Computed values

ordered Ge₀.₂₅Sn₀.₆₂₅Si₀.₁₂₅ (Cmm2, #35) by r²SCAN+rVV10 (remark: doubtful: it includes the strain energy of another functional's geometry) -> GeSi₃–GeSn₃ mixing energy (Cmme endmembers as reference) 46.88 meV/atom